BaSr₃Zn₄Sn₁₉ intermetallic (#160), temperature: 300 by Boltzmann equation in r2SCAN+rVV10 → average lattice thermal conductivity at 300 K from the Boltzmann transport equation with r2SCAN 0.34 W/(m·K), worst-direction phonon thermal conductivity kph at 300 K (Boltzmann transport, r2SCAN) 0.33 W/(m·K), max/min LTC anisotropy at 300 K (DFT-r2SCAN + BTE) 1.08, average frequency-normalised phonon broadening at 300 K from r2SCAN including dispersion interactions 4.7 %, coherence fraction κC/(κP + κC) at 300 K in vdW-corrected r2SCAN 48 %
Rh3IrO6 (R3) by DFT-HSE06 → calculated energy gap 2.13 eV
Al₂Cu₂SeTe₃ (#5) by a fit to the RPA's screening (on r2SCAN's bands) → screening wave vector 1.19 Å⁻¹
Mo5Ru (P-3m1) by r2SCAN+rVV10 → ΔEf 0.11 eV per atom
Mg5Pd5Sb (R3m) by r2SCAN+rVV10 → total magnetic moment per atom 0.00 Bohr magnetons per atom
F₃OP (#164) by DFT-HSE06 → calculated energy gap 8.01 eV
I₂Sb (#227) by r2SCAN+rVV10 → ΔEf 0.06 eV per atom
Be₅PtTe₆ (beryllium platinum telluride) (#131) by DFT-HSE06 → calculated energy gap 1.90 eV
V₂CrMnSi (vanadium chromium manganese silicide) (#160), (01-18)-oriented surface by DFT-r2SCAN (remark: may be polar) → surface formation energy 2.79 J m⁻²
Mg₂AgB₂ (magnesium silver boride) (#166) by DFT-r2SCAN → room-temperature resistivity 8.3 micro-ohm cm
HgAs (mercury arsenide) (#164) by r2SCAN+rVV10 → volume per atom 26.8 A^3/atom
TiTa3CoOs3Sb4 (R3m) by DFT-r2SCAN → volume per atom 19.1 A^3/atom
LaAlN2 (I-42d) by r2SCAN+rVV10 → pressure coefficient of the mean refractive index 2.00 10⁻³ per GPa, largest stress-optical coefficient 8.36 per TPa, maximum acousto-optical figure of merit n⁶p²/(ρv³) for longitudinal sound waves 1.75 10⁻¹⁵ s³/kg, maximum Brillouin figure of merit n⁷p²/(ρv) 109 10⁻⁹ m² s/kg
YMg₂ intermetallic (#139) by DFT-r2SCAN → shear modulus 24 GPa, modulus of elasticity 61 GPa
AgInAl4Te8 (C2) by strained cells' levels (r2SCAN, without spin-orbit coupling) → deformation potential Ξ of the conduction band 2.6 eV
Y₂Ni₂O₇ (yttrium nickel oxide) (#227) by r2SCAN+U → BTE-calculated LTC along the a axis at 300 K using r2SCAN+U 10.76 W/(m·K), lattice contribution to the thermal conductivity along b at 300 K (Peierls–Boltzmann equation, r2SCAN with a Hubbard U correction) 10.76 W/(m·K), phonon thermal conductivity in the c direction at 300 K from the BTE with r2SCAN+U force constants 10.76 W/(m·K), lattice thermal conductivity along the most conductive direction at 300 K (BTE, r2SCAN+U) 10.76 W/(m·K), mean free path at which the normalized cumulative κph reaches 0.5 at 300 K in r²SCAN+U BTE calculations 84.5 nm, κl,avg (300 K, isotopically pure, BTE, r²SCAN+U) 10.83 W/(m·K)
MgNiSc₃N₄ (magnesium nickel scandium nitride) (#63) by DFT-r2SCAN → ρ 4.39 g/cm3, energy relative to competing phases 72 meV per atom, atomisation energy per atom 5.73 eV per atom, D(EF) 0.18 per eV per atom
SrAgP (strontium silver phosphide) (#194) by r2SCAN+rVV10 → ΔEf -0.89 eV per atom
AgCuO2 (P21/c) by DFT-r2SCAN → shear modulus 32 GPa, modulus of elasticity 88 GPa
Ge₂MgMnO₆ (#146) by r2SCAN+U → incompressibility 185 GPa
SrMg₃Zn₂ intermetallic (#191) by DFT-r2SCAN → ΔEf -0.15 eV per atom
Fe2PtO5 (C2/c), double counting: following, bands: pbesol, kelvin: 600, wavelength: 633 by PBEsol+DMFT at 600 K with no U on the anions → paramagnetic-phase gap from DMFT optics 1.1 eV, reflectance at a wavelength of 633 nm from dynamical mean-field theory 26 %, α(633 nm) from DMFT 12.2 per μm, photon energy at which an insulator's DMFT absorption coefficient reaches 5 μm⁻¹ 1.7 eV, DMFT solar absorptance of a 200 nm film 59 %
Na₂BaMo₂O₈ (sodium barium molybdenum oxide) (#15) by DFT-r2SCAN → total magnetic moment per atom 0.00 Bohr magnetons per atom
BBrC₂₀F₁₄ (#2) by G₀W₀@r2SCAN → calculated difference between the direct and fundamental G0W0 band gaps without excitonic effects 0.03 eV
H₄N₄TcV (#57) by an optimally tuned hybrid with spin-orbit coupling → calculated energy gap 1.74 eV
ScZr2N3 (Immm) by DFT-r2SCAN → room-temperature resistivity 13.0 micro-ohm cm
Ni2SbAs (P-6m2) by r2SCAN, intrinsic part, bands filled at 300 K → r2SCAN SHC 1 ħ/e S/cm
LaIrSi₃ (lanthanum iridium silicide) (#107), (100)-oriented surface by DFT-r2SCAN → work function 4.02 eV
CsYZnS₃ (cesium yttrium zinc sulfide) (#63) by DFT-HSE06 → calculated minimum direct band gap 3.72 eV
V4MoC4 (I4/m), (001) surface by DFT-r2SCAN → work function 4.19 eV
TaVMo2 (Fm-3m) by DFT-r2SCAN → shear modulus 71 GPa, modulus of elasticity 194 GPa
Ca₈Cr₃O₂₄RhV₄ (#2) by r2SCAN+U → total magnetic moment per atom 0.00 Bohr magnetons per atom